Compound & Case & Method & Remark & Segregation energy relative to the equivalent site in bulk CoSi₂ (negative if bound), most stable site [eV] \\
\hline
interstitial O at the Σ11 (113)[1-10] symmetric tilt grain boundary in fluorite CoSi2 & 1.07 solute atoms per nm² & RPBE & not checked against measurements & -1.15 \\